Within DFT-r2SCAN, orthorhombic YbMgGe(100) in Pnma (14.4 Å thick layer) is found to have a density of electronic states g(E) within roughly 0.2 eV on either side of the Fermi level of 3.078 states/eV per atom.

Within optB88-vdW, the (110) surface of Ti3Mo2Al in P4/mmm (9.1 Å film) is found to have a density of electronic states g(E) within roughly 0.2 eV on either side of the Fermi level of 1.164 states/eV per atom.

tetragonal IrPd₂Zn₅(100) in I4/mmm (9.7 Å thick layer) was studied in DFT-r2SCAN (remark: doubtful), where its density of electronic states g(E) within roughly 0.2 eV on either side of the Fermi level equals 0.367 states/eV per atom.

Within DFT-r2SCAN, tetragonal Ti₅Au₂Al(100) in I4/mmm (10.0 Å thick layer) is found to have a density of electronic states g(E) within roughly 0.2 eV on either side of the Fermi level of 1.105 states/eV per atom.

cubic Pd₂AgSn(110) in Fm3̄m (6.8 Å thick layer) was studied in DFT (LDA), where its density of electronic states g(E) within roughly 0.2 eV on either side of the Fermi level equals 0.487 states/eV per atom.

Within DFT-HSE06, hexagonal LaRhGe(112̄0) in P6₃/mmc (6.4 Å thick layer) is found to have a density of electronic states g(E) within roughly 0.2 eV on either side of the Fermi level of 0.801 states/eV per atom.

rhombohedral TaCoNiSi₃(112̄0) in R3m (3.9 Å thick layer) was studied in HSE12s, where its density of electronic states g(E) within roughly 0.2 eV on either side of the Fermi level equals 0.371 states/eV per atom.

Within DFT-r2SCAN, orthorhombic Cu₂ZnO₃(100) in Pmmn (5.9 Å thick layer) is found to have a density of electronic states g(E) within roughly 0.2 eV on either side of the Fermi level of 0.768 states/eV per atom.

Within DFT-r2SCAN, a slab cut parallel to the (101) plane of TaAu (~12 Å thick ({111} of the parent cubic lattice), outermost Ta replaced by V) is found to have a density of electronic states g(E) within roughly 0.2 eV on either side of the Fermi level of 0.630 states/eV per atom, a spin polarization near the Fermi level of 11.84 % and a largest on-site spin moment of 2.844 Bohr magnetons.

Within DFT-PBEsol, the (001) surface of Y2FeC2 in C2/m (11.3 Å film) is found to have a density of electronic states g(E) within roughly 0.2 eV on either side of the Fermi level of 0.694 states/eV per atom, a spin polarization near the Fermi level of 13.16 % and a largest on-site spin moment of 0.637 Bohr magnetons.

Within DFT-PBEsol, the (10-10) surface of Y3Pd2Zn in P-3m1 (8.5 Å film) is found to have a density of electronic states g(E) within roughly 0.2 eV on either side of the Fermi level of 0.674 states/eV per atom.

tetragonal MgLaCuGa₂(100) in I4̄m2 (8.5 Å thick layer) was studied in r²SCAN+SOC, where its density of electronic states g(E) within roughly 0.2 eV on either side of the Fermi level equals 0.457 states/eV per atom.

Within DFT-HSE06, the (010) surface of Sc7Rh2Se2 in Imm2 (21.0 Å film) is found to have a density of electronic states g(E) within roughly 0.2 eV on either side of the Fermi level of 0.493 states/eV per atom.

The (110) surface of VNiGa2 in P4/mmm (5.7 Å film) was studied in DFT-PBEsol (remark: doubtful), where its density of electronic states g(E) within roughly 0.2 eV on either side of the Fermi level equals 0.636 states/eV per atom, its spin polarization near the Fermi level equals -0.02 % and its largest on-site spin moment equals 1.228 Bohr magnetons.

Within DFT (LDA), tetragonal Y₂InSn₂(100) in P4/mbm (15.4 Å thick layer) (remark: doubtful) is found to have a density of electronic states g(E) within roughly 0.2 eV on either side of the Fermi level of 0.522 states/eV per atom.

hexagonal InGa₄Bi(112̄0) in P6/mmm (7.1 Å thick layer) was studied in DFT-PBEsol (remark: doubtful), where its density of electronic states g(E) within roughly 0.2 eV on either side of the Fermi level equals 0.412 states/eV per atom.